{"compound": "amorphous InGaZnO₄ generated with a cooling rate of 270 K/ps", "system": "O atom (bonded to 2 In and 2 Zn; 3.22 Å from the defect) at interstitial H (charge -1; as H on metal; nearest metals Ga at 1.6 Å, Ga at 2.2 Å, In at 2.2 Å, Ga at 2.8 Å and Zn at 3.0 Å)", "method": "LAK on r2SCAN geometries", "remark": "such values missed their lab check; a learned potential made the glass; usually not the lowest form at this charge; the sign means little, as η is near 1", "C_Q(¹⁷O) [MHz]": -1.65}